## TbCo3B2 [P6/mmm]
r²SCAN+rVV10 results
ΔHf: -0.44 eV/atom

## orthorhombic CuPrCsTe3(110) surface [Cmcm]
r²SCAN+rVV10 results
E_surf: 0.41 J/m^2

## Au3Sn2Sb [P63/mmc], (10-10) surface
r²SCAN+rVV10 results
vacuum work function: 4.52 eV

## triclinic MgGa(CN2)2(OH) [P1], gap: HSE06, wavelength: 589, thickness: 500
r²SCAN with independent particles and HSE06's gap results
polarization-dependent absorption edge shift: 0.48 eV
linear absorption coefficient at a wavelength of 589 nm: 0.00 per μm
photovoltaic efficiency limit for an absorber thickness of 500 nm: 0.0 %
independent-particle electronic dielectric constant: 3.59
Vd: 32.8

## HgV2O6 [C2/m]
r²SCAN+U results
ΔHf: -1.93 eV/atom

## cubic TlKCs2F6 [Fm-3m]
HSE06 with spin-orbit coupling where it matters, at 300 K results
density of states effective mass of holes calculated with the HSE06 hybrid functional: 18.05 m0

## tetragonal Ga2InP3 [I-4m2]
r²SCAN+rVV10 results
ΔHf: -0.44 eV/atom

## triclinic MoNaO2(02-1) surface [P-1]
r2SCAN results
E_surf: 1.35 J/m^2

## rhombohedral Ti3Ca2N5 [R-3m]
r2SCAN results
G: 157 GPa
elastic modulus: 376 GPa

## tetragonal Be8BaAs2P4 [I-4m2]
r²SCAN+rVV10 results
G: 67 GPa
elastic modulus: 159 GPa

## cubic AgTe [Fm-3m]
r²SCAN+rVV10, from the Fermi surface results
direction-averaged plasma frequency: 7.26 eV

## rhombohedral Ti6ScB4N5 [R3m]
isotropic Eliashberg theory in r²SCAN results
isotropic Eliashberg Tc (r2SCAN): 2.5 K

## trigonal Hf2YCsO6 [P-31m]
r²SCAN0, of the electrons alone, at long wavelengths results
birefringence magnitude: 0.235
optical index n: 1.660

## rhombohedral SnGeTe2 [R3m]
r2SCAN results
ΔHf: -0.14 eV/atom

## GeSeS [P-3m1]
r2SCAN results
net spin moment: 0.00 μB/atom

## trigonal V7Nb2Ta2Ge [P3m1]
r2SCAN results
ΔHf: -0.20 eV/atom

## rhombohedral BaPbHf2B4O12 [R-3c]
r2SCAN results
ΔHf: -2.97 eV/atom

## LiNdTe5Se [P21/m]
vdW-DF3-opt2 results
remark: 4f moments left out
net spin moment: 0.00 μB/atom

## triclinic MnSi3P5 [P1]
r2SCAN results
computed Eg: 0.86 eV

## Ba3Mg4Cd2As6 [I4/mmm], carriers: both
HSE06 with spin-orbit coupling where it matters, averaged at 300 K, over all directions results
avg. mh* at the HSE06 level: 0.55 m0

## cubic Au2Si [Fm-3m]
r2SCAN results
ΔHf: 0.05 eV/atom

## orthorhombic AlIn3Au2Pt2Mg4Li4(010) surface [Cmm2]
r2SCAN results
E_surf: 1.00 J/m^2

## Nb4BAs3 [P63/mmc], (0001) surface
PBEsol results
E_surf: 2.50 J/m^2

## cubic Ga12ZnBa4Ge4P6 [I-43m], temperature: 600, bands: hse06, carriers: electrons, doping: 19
perturbation theory (r²SCAN) results
ion-clamped dielectric constant passed to AMSET: 16.3

## monoclinic In2AgNaSe4 [P2/c]
phonons at Γ and the response to a field (r²SCAN+rVV10) results
ε_static as supplied to AMSET: 22.1
effective polar-optical-phonon (POP) energy: 21 meV

## monoclinic Be2MgS3 [Cc]
r²SCAN+rVV10 results
G: 43 GPa
elastic modulus: 109 GPa

## Hf3ZrO8 [P-42m]
PBEsol results
net spin moment: 0.00 μB/atom

## trigonal TiLaSbO6 [P312], temperature: 300
Boltzmann equation in PET-MAD, on a structure that the potential relaxed and DFT didn't results
relative coherence contribution to the lattice thermal conductivity at 300 K (BTE, machine-learned potential): 4.69 %
four-phonon scattering fraction for heat-carrying phonons at 300 K (BTE, MLIP): 5.2 %
Λ at κ_cum/κL = 0.5 (MLP-based phonon BTE, 300 K): 23.7 nm
κph(300 K) along a from Boltzmann transport with a machine-learned force field: 5.75 W/(m K)
lattice thermal conductivity along the b axis at 300 K from the Boltzmann transport equation with a machine-learning potential: 5.75 W/(m K)
lattice thermal conductivity along [001] at 300 K obtained by solving the BTE with MLIP force constants: 4.81 W/(m K)

## B9C2N9 [R3m]
HSE06 results
ΔHf: -1.11 eV/atom

## RuI3 [Pmmn]
r²SCAN+rVV10 results
volume per atom: 33.1 Å³/atom

## trigonal BiCaSbO6 [P312], carriers: electrons
PBEsol, with the gap widened to HSE06's results
optical dielectric constant ε∞ with the gap opened to match HSE06: 3.6
static relative permittivity εr with the bandgap opened to match HSE06: 10.3

## TiO [P-62m]
r²SCAN, quasi-harmonic to first order results
r²SCAN orientation-averaged coefficient of linear thermal expansion at 300 K: 6.7 ×10⁻⁶ K⁻¹
average linear thermal expansion coefficient from 300 to 1000 K calculated with r2SCAN: 8.5 ×10⁻⁶ K⁻¹
average Grüneisen parameter at 300 K (r2SCAN): 1.53
αV BT (300 K, r²SCAN): 4.57 MPa/K
expt.: TiO (cubic, Fm-3m): linear thermal expansion coefficient = 9 10⁻⁶/K